crystal & space group & system & theory & remark & result \\
\hline
VAu & Cmmm & - & BEEF-vdW & - & calculated energy gap 0.0 eV \\
tetragonal YSc2InN & P4/mmm & - & MS-B86bl & - & cell volume per atom 20 Å3/atom \\
rhombohedral NaLiTiTeO6 & R3 & - & MACE-MPA-0 (machine-learned potential) & - & cell volume per atom 13 Å3/atom \\
hexagonal Ti6SeO5 & P-62m & under biaxial strain of -1% in the (10-10) plane & r2SCAN+rVV10 & - & cell volume per atom 11 Å3/atom \\
HfTiVN3 & P3m1 & -0.8% biaxial strain in the (0001) plane & r2SCAN+SOC & - & cell volume per atom 10 Å3/atom \\
trigonal TiSnSSe3 & P3m1 & at 1.5 GPa & r2SCAN+rVV10 & - & lattice parameter a 3.647 Å; unit cell dimension c 11.80 Å; density 5.323 g/cm^3; mean nearest-neighbor separation 2.579 Å; average distance from the Ti site to its 6 nearest neighbors 2.522 Å \\
tetragonal CsRbGeBr4 & I4mm & under biaxial strain of +1% in the (110) plane & HSEsol & - & calculated energy gap 1.7 eV \\
orthorhombic LuScTe2BrCl & Pmm2 & under biaxial strain of -1.5% in the (001) plane & rVV10 & - & calculated energy gap 0.4 eV \\
zincblende boron phosphide & F-43m & uniaxial strain ε = -1% along [110] & optPBE-vdW & - & strain energy 1.445 meV/atom; σ_uniaxial (tensile > 0) -3.818 GPa \\
orthorhombic TlIn4IBr4 & Imm2 & - & DFT (r2SCAN) & - & heat of formation -0.8 eV per atom \\
Hg4S2SeTe & P-4m2 & - & PET-MAD-S 1.6 (machine-learned potential) & - & heat of formation -0.2 eV per atom \\
Ca2PdPtGa4Sn2 & Amm2 & - & WC & - & cell volume per atom 21 Å3/atom \\
orthorhombic ordered Sn0.125Ge0.125Si0.75 & Pmm2 & under +4.5% shear between [010] and [001] & hybrid DFT (HSE06) & - & lowest optical phonon frequency at Γ (imaginary shown as negative) 77.95 cm^-1 \\
tetragonal La2InSi & P4/mmm & - & WC & - & cell volume per atom 27 Å3/atom \\
trigonal GePb2 & P3m1 & - & r2SCAN+SOC & - & cell volume per atom 35 Å3/atom \\
rhombohedral Ti2W3 & R-3m & - & PBEsol+DMFT & - & long-time d-shell moment in the paramagnet (maximum over sites) 0.188 μ_B; maximum instantaneous local moment of a d shell 1.610 μ_B; m*/m_band 1.111 \\
orthorhombic CoPdNi4 & Cmmm & under biaxial strain of +0.75% in the (001) plane & DFT (r2SCAN) & - & cell volume per atom 11 Å3/atom \\
tetragonal Li2LuAlO4 & I-42m & - & PET-OMAD-S (machine-learned potential) & doubtful: it relaxed to a cell whose proportions differ from the given one's by over 8% & bulk modulus B 86 GPa \\
tetragonal Pt3Cu & I4/mmm & - & r2SCAN+rVV10 & - & cell volume per atom 14 Å3/atom \\
TiSe2 & P42/mnm & - & CHGNet 0.3.0 (machine-learned potential) & - & lowest optical phonon frequency at Γ (imaginary shown as negative) -78.04 cm^-1 \\
tetragonal AgCd2GaTe4 & I-42m & - & PET-OMAD-S (machine-learned potential) & - & cell volume per atom 32 Å3/atom \\
Zr2MoAu & Fm-3m & - & DFT-PBEsol & without LO-TO splitting & highest phonon wavenumber at q = 0 (without LO–TO splitting) 189 cm^-1 \\
RbMgSbBr6 & P312 & - & DFT-PBEsol & - & c33 11.47 GPa; c44 5.44 GPa; polycrystalline Poisson's ratio ν (Hill average) 0.328; vL (polycrystal) 2.324 km s⁻¹; speed of sound (shear waves, polycrystal) 1.176 km s⁻¹; θD^el 118.5 K \\
cubic LiScNiGe & F-43m & - & MACE-MPA-0+D3(BJ) (machine-learned potential) & - & bulk modulus B 120 GPa \\
orthorhombic Cs2PbBrI3 & Immm & - & SevenNet-l3i5+D3(BJ) (machine-learned potential) & - & cell volume per atom 51 Å3/atom \\
monoclinic Ba2LaTaO6 & C2/m & at 2.5 GPa & hybrid DFT (HSE06) & without LO-TO splitting & highest phonon wavenumber at q = 0 (without LO–TO splitting) 808 cm^-1 \\
monoclinic Cu2VTeS3 & Cm & under biaxial strain of -0.75% in the (001) plane & HSE06+D3(BJ) & - & calculated energy gap 0.0 eV \\
tetragonal Na2KPS4 & I-42m & constrained to the Na2TlPS4 lattice & SG4 & - & static relative permittivity 9 \\
rhombohedral BiAlF6 & R-3 & - & DFT (r2SCAN) & - & electron effective mass m* 0.97 m_e \\
monoclinic Hf2ZrIr6Pt3 & C2/m & under biaxial strain of +0.75% in the (001) plane & DFT (r2SCAN) & - & lowest optical phonon frequency at Γ (imaginary shown as negative) 87.37 cm^-1 \\
tetragonal AgPtNiZn & I-4m2 & constrained to the MgPtNiZn lattice & DFT (r2SCAN) & - & average DOS within approximately ±0.2 eV of the Fermi level 0.468 states/eV per atom; Fermi-surface average of vF 5.807 10⁵ m/s; spin polarization near EF -15.75 %; maximum site-projected spin moment 0.114 μ_B; Drude ħω_p (rms average over x, y and z) 6.232 eV; bare in-plane plasma frequency ωp,ab 5.854 eV \\
monoclinic In4N3P & Cm & - & DFT (LDA) & - & heat of formation -0.1 eV per atom \\